First-principles data

Ge(100)-(2×1), with one Cl on each dimer atom, etch step (*Ge)GeCl3 + Br(g) → *Ge• + GeBrCl3(g) (Br• breaking the last Ge-Ge back bond; once the site has reacted with 2 Cl2), 1.28 nm² cell; HSE06-D3(BJ)//r²SCAN+rVV10 (remark: not checked against measurements; includes the strain of a crowded layer; without the halogen atom's spin-orbit coupling); adsorption energy before reaction (negative if bound): -0.28 eV; ΔE (separated reactants → separated products): -2.56 eV; reaction energy from the separated reactants to the adsorbed products, before desorption: -3.00 eV